Computed values

At the diffusion Monte Carlo on cohesion (with LDA's fixed nodes, against r²SCAN) level, SiTeS (space group C2/m) shows a correction by diffusion Monte Carlo to the cohesive energy of 0.06 eV per atom.

At the diffusion Monte Carlo on cohesion (with LDA's fixed nodes, against r²SCAN) level, ScAl₇N₈ (space group Cm) shows a correction by diffusion Monte Carlo to the cohesive energy of 0.03 eV per atom.